According to DFT-LDA, CaTiO₃ (perovskite, 8 f.u. cell, 1 Pb in place of Ca) (at zero stress, Pm phase, pseudocubic a ≤ b ≤ c, monodomain, 0 K, strain held fixed) (remark: the same calculation in r2SCAN+rVV10 missed its lab check; the perovskite cell's tilts and polarity may come from its cation order; the cell is polar, so this may be a frozen ferroelectric's response; r2SCAN+rVV10 overestimates undoped CaTiO3's permittivity) has a lowest eigenvalue of ε(0) of 159, a second-largest principal static dielectric constant of 213 and a max. principal static k-value of 303.
At the DFT-LDA level, a rutile cell of 16 TiO₂ formula units in which 1 In and 1 Sb occupy Ti sites (most favourable arrangement found, vanishing stress tensor, Fmm2, reference rutile axes a ≤ b, single domain at 0 K, mechanically clamped) (remark: the same calculation in r2SCAN+rVV10 missed its lab check; the rutile cell can't hold a distortion that may lower it; a very soft mode makes the permittivity uncertain along one axis; functionals disagree over twofold along one direction; functionals disagree on whether it's polar; the cell is polar, so this may be a frozen ferroelectric's response; undoped rutile TiO2 comes out much too soft) shows a lowest eigenvalue of ε(0) of 402, a second-largest principal static dielectric constant of 740 and a max. principal static k-value of 1230.
At the r²SCAN+rVV10 with PBEsol's Born charges and ε∞ level, rocksalt SrO with 4 Sr replaced by Ba in a supercell of 16 formula units (single stress-free SQS, space group P1, pseudocubic axes a ≤ b ≤ c, single-domain response at 0 K and constant strain) (remark: this method missed its lab check) shows a lowest eigenvalue of ε(0) of 23.5, a second-largest principal static dielectric constant of 24.0 and a max. principal static k-value of 26.2.
At the r²SCAN+rVV10 with PBEsol's Born charges and ε∞ level, perovskite SrTiO3 with 4 Ca for Sr and 4 Hf for Ti in 8 formula units (one quasi-random cell, stress-free, space group P1, pseudocubic axes a ≤ b ≤ c, single domain at 0 K and fixed strain) (remark: this method missed its lab check; the perovskite cell's tilts and polarity may come from its cation order; the cell is polar, so this may be a frozen ferroelectric's response; omits the quantum motion that keeps real SrTiO3 non-polar) shows a lowest eigenvalue of ε(0) of 44.9, a second-largest principal static dielectric constant of 55.0 and a max. principal static k-value of 92.9.
According to GGA-PBEsol, perovskite CaTiO3 with 1 Sr for Ca and 1 Hf for Ti in 8 formula units (one quasi-random cell, stress-free, space group P1, pseudocubic axes a ≤ b ≤ c, single domain at 0 K and fixed strain) (remark: the same calculation in r2SCAN+rVV10 missed its lab check; the perovskite cell's tilts and polarity may come from its cation order; the cell is polar, so this may be a frozen ferroelectric's response; r2SCAN+rVV10 overestimates undoped CaTiO3's permittivity) has a lowest eigenvalue of ε(0) of 92.5, a second-largest principal static dielectric constant of 130 and a max. principal static k-value of 235.